We ran AM05 on YScIn2N4 (Imma) (Imma order with 46% unlike pairs) (remark: doubtful: it includes the strain energy of another functional's geometry) and found that its relative energy vs. Cmmm ordering is -16.45 meV/atom. We ran DFT-LDA on cubic TaW (Pm-3m) (remark: doubtful: it includes the strain energy of another functional's geometry) and found that its relative energy vs. Cmmm ordering is -34.68 meV/atom. When rhombohedral MoTa (R-3m) is calculated with DFT-LDA (remark: doubtful: it includes the strain energy of another functional's geometry), the relative energy vs. Cmmm ordering is -18.88 meV/atom. We ran SCAN on Y3AlN4 (Cmmm) (Immm order with 42% unlike pairs) (remark: doubtful: it includes the strain energy of another functional's geometry) and found that its relative energy vs. Cmmm ordering is 0.001 meV/atom.